{"compound": "zinc-blende GaP", "space_group": "F-43m", "system": "Si on Ga's site next to Te on P's site, charge 0, C3v symmetry", "method": "HSE06 at r2SCAN's lattice", "mean distance from Si to 3 P neighbours (for the defect's Si, 64-site cell, one k-point) [Å]": 2.298}